Q: What does r2SCAN+rVV10 give for a freestanding ZrO2 membrane with (001) faces and 6 cation layers, derived from the polar oIII polymorph (Pca2_1) (polar axis along c, 1×2 supercell (53 Å²) with 2 OH⁻ adsorbed on the positive surface and 2 H⁺ on the negative surface, 1 Ba substituting for Zr and 1 oxygen vacancy, dopants in the outermost cation layer of the positive polar surface) (remark: this method missed its lab check; includes a lasting rearrangement of the host)?
A: The E_seg(Ba) from mid-film, negative when favorable is -2.207 eV per Ba.

Task: estimate the r2SCAN+rVV10 result for a free-standing (100) film of 6 cation layers cut from polar orthorhombic (Pca21) Hf0.5Zr0.5O2 (polar axis c, Hf and Zr in alternate planes, 1×2 cell, bare, doped with 1 Ba for Hf and 1 O vacancy per 51 Å² cell, dopants in the outermost cation layer at the face with the lower vacuum level before doping) (remark: this method missed its lab check).
Answer: E_seg(Ba) from mid-film, negative when favorable -2.837 eV per Ba